First-principles data

Compound & Space group & Case & Method & Remark & Result \\
\hline
ordered SrZr$_{0.5}$Ti$_{0.5}$O$_3$ & I4/m & -0.75% [110] uniaxial strain & PBEsol & - & calculated band gap E$_g$ 2.7 eV \\
MoSeTe & P$\bar{6}$m2 & biaxial ε$_∥$ = +0.75%, (0001) plane & rev-vdW-DF2 & - & cell length a 3.449 angstrom; c lattice constant 27.11 angstrom; crystal density 7.193 g cm⁻³; ⟨d$_{NN}$⟩ 2.632 angstrom; shortest Te nearest-neighbour distance 2.723 angstrom; longest Te–X distance (X = first-shell neighbor) 2.731 angstrom \\
NbW5 & Cmmm & - & r2SCAN+SOC & - & calculated band gap E$_g$ 0.0 eV \\
In$_2$SbCl & Pmn2$_1$ & - & PBEsol & - & min. optical phonon freq. at Γ (imag. as negative) 11.36 cm-1 \\
TaW$_5$Mo$_2$ & Pm & - & MACE-MPA-0 (machine-learned potential) & - & modulus of rigidity (Hill average) 133.8 GPa; Young's modulus E in the Hill approximation 355.3 GPa; Hill-averaged Poisson ratio 0.328; longitudinal wave speed c$_L$ in a polycrystal 5.617 km/s; aggregate shear-wave velocity V$_S$ 2.845 km/s; θ$_D$^el 375.1 K \\
YAl$_2$N$_3$ & P3m1 & - & revPBE & doubtful: it includes the strain energy of another functional's geometry & formation energy from the elements -1.1 eV atom⁻¹ \\
ordered CaZr$_{0.5}$Ti$_{0.5}$O$_3$ & P4/mmm & - & PBE & doubtful & harmonic average of the effective mass of holes over crystal directions 1.455 mₑ \\
ZnSiN$_2$ & R3m & - & r2SCAN & - & harmonic average of the effective mass of holes over crystal directions 0.626 mₑ \\
CaCl2-type CaBr$_2$ & - & - & PW91 & - & calculated band gap E$_g$ 4.6 eV \\
WHfSi$_2$ & Pmc2$_1$ & - & LAK & - & mean density of states in a window of roughly ±0.2 eV centred on E$_F$ 0.562 states/eV per atom \\
Ag$_2$ZnPbS$_4$ & I$\bar{4}$2m & - & PBE & - & V/N 24 A^3/atom \\
GeW2 & I4/mmm & - & PBEsol & - & calculated band gap E$_g$ 0.0 eV \\
Ta$_2$NbN$_3$ & Pmc2$_1$ & - & PET-OMat-S (machine-learned potential) & - & incompressibility 300 GPa \\
Zn$_3$SSe$_2$ & I$\bar{4}$m2 & - & MACE-MPA-0 (machine-learned potential) & - & elastic stiffness constant C$_{44}$ 39.48 GPa; Hill-averaged Poisson ratio 0.300; longitudinal wave speed c$_L$ in a polycrystal 4.549 km/s; aggregate shear-wave velocity V$_S$ 2.430 km/s; θ$_D$^el 286.1 K \\
Pt2CuHg & Fm-3m & - & PBEsol & - & cell length a 6.268 angstrom; crystal density 17.65 g cm⁻³; ⟨d$_{NN}$⟩ 2.714 angstrom \\
Ga2SeS & - & sheet & HSE06@PBE & - & calculated direct gap E$_g$,dir 3.299 eV \\